Calculated properties

Crystal, Space group, System, Theory, Remark, Axial hyperfine parameter b of ⁹¹Zr (defined by A∥ = a + 2b) [MHz]
bixbyite indium oxide, -, "complex formed by a Zn-on-In substitution and a Zr-on-In substitution, charge +1, spin 1/2, on the In site with 6 O at a mean 2.19 Å and the In site with 6 O at a mean 2.19 Å, about C1 symmetry, nucleus: Zr with 6 O at 2.06 to 2.19 Å, part of the defect, 6.17 Å from the atom with the most spin", DD-PBE0 on HSE06 geometries, the isotropic part lacks core polarization, -0.07
monoclinic ZrO2, P21/c, "Ti on Zr's site next to interstitial O, charge -1, spin 1/2, about C1 symmetry, nucleus: Zr with 8 O at 2.07 to 2.36 Å, 2.2 Å from the atom with the most spin", HSE06, this charge is never the stable one; the isotropic part lacks core polarization, 0.55
ordered Hf₀.₅Zr₀.₅O₂, No. 7, "complex formed by a C-on-O substitution and a W-on-Hf substitution, polar orthorhombic phase, Hf and Zr in alternate (001) planes, charge +1, spin 1/2, on the O site with 2 Hf and 1 Zr at a mean 2.11 Å, about C1 symmetry, nucleus: Zr with 6 O at 2.03 to 2.26 Å and 1 C at 2.36 Å, 2.36 Å from the atom with the most spin", PBEsol on HSE06 geometries, hardly checked against measurements for such a metal; this charge is never the stable one; the isotropic part lacks core polarization, -0.61
ZrSiO4, I41/amd, "F on O's site next to interstitial H, charge +1, spin 1/2, about C1 symmetry, nucleus: Zr with 7 O at 2.12 to 2.49 Å and 1 F at 2.35 Å, with the most spin", PBEsol on HSE06 geometries, "hardly checked against measurements for such a metal; this charge is never the stable one; the orbital term is left out, and may be large; the isotropic part lacks core polarization", 20.0
α-Al2O3, R-3c, "Zn on Al's site next to Zr on Al's site, charge +1, spin 1/2, about C1 symmetry, nucleus: Zr with 6 O at 1.96 to 2.19 Å, part of the defect, 4.28 Å from the atom with the most spin", HSE06, the isotropic part lacks core polarization, -0.30